Computed values

sinoite (Si2N2O), Zn_Si, overall spin moment 2 μB when the defect charge is 0, 1 μB when it is -1, metastable arrangement when it is -1 by r²SCAN => mass-weighted displacement ΔQ between the charge states (0/-1) 1.29 amu^½ Å, largest displacement of an atom between the charge states (0/-1) 0.11 Å
Mg_3 on clean distorted-cubic TaN(100), not reacted with the substrate by GGA-PBEsol (remark: the same calculation in r2SCAN+rVV10 missed its lab check; a soft, vacancy-free slab, unlike the real crystal) => energy of the heaped or upright form less the flat-lying form 1.30 eV